DFT results

r2SCAN predicts that the (010) surface of Sr-In-Al compound Sr₃In₃Al₂ (Cmcm) (remark: on (010), N next to Sr, H to In) has a r2SCAN final-state (FS) energy of NH₃ split into neighbouring adsorbates of -0.46 eV.
r2SCAN gives the (11-20) surface of Mn-Ga compound MnGa (R-3m) (remark: on (11−20), N next to Mn, H to Ga and Mn) a r2SCAN final-state (FS) energy of NH₃ split into neighbouring adsorbates of -1.04 eV.
r2SCAN gives the (010) surface of Nb4O5 (Cmmm) (remark: on (010), N next to Nb, H to O) a r2SCAN final-state (FS) energy of NH₃ split into neighbouring adsorbates of 0.55 eV.
r2SCAN predicts that the (11-21) surface of Zr-Co-Sn compound ZrCoSn (P-62m) (remark: on the ZrCo side of (11−21), next to Co and Zr) has a r2SCAN final-state (FS) energy of NH₃ split into neighbouring adsorbates of -1.95 eV.